First-principles data

Formula & Space group & Case & Functional & Remark & Result \\
\hline
Sn$_{2}$Ba$_{6}$O & P2$_{1}$/c, no. 14 & - & r2SCAN+rVV10 & - & shear modulus 14 GPa; Young's modulus 34 GPa \\
double perovskite BiLuSr$_{2}$O$_{6}$ & - & - & r2SCAN meta-GGA & - & formation energy -2.67 eV per atom \\
Al$_{3}$AgAs$_{2}$Se$_{2}$ & P-4m2, no. 115 & - & HSE06 hybrid DFT & - & net magnetic moment 0.00 μB per atom \\
Al$_{5}$Sb$_{3}$Te$_{3}$(22-1) surface & Cm, no. 8 & - & r2SCAN+rVV10 & - & surface energy 0.71 J/m² \\
UIrGe & Pnma & (210) surface & PET-MAD, on structures that it relaxed and DFT didn't & on (210), with the saddle 0.21 eV below the gas & barrier to splitting gaseous H2 by a learned potential, which relaxed the structures 0.00 eV \\
Pt11PS24 & R-3 & - & rev-vdW-DF2 & - & net magnetic moment 0.00 μB per atom \\
Al$_{3}$PdGd$_{2}$ & P6$_{3}$/mmc, no. 194 & - & r2SCAN meta-GGA & - & bulk modulus 91 GPa \\
Al$_{2}$MgGe$_{2}$ & P-3m1, no. 164 & - & HSE06 hybrid DFT & - & theoretical band gap 0.00 eV \\